O4ScTa in #65
functional: SevenNet-0 (machine-learned potential)
lowest optical phonon at the zone centre (negative if imaginary): 44.00 cm⁻¹

As2Nb3P2Ta in #8, -0.8% uniaxial strain along [010]
functional: DFT-PBE
lowest optical phonon at the zone centre (negative if imaginary): 125.7 cm⁻¹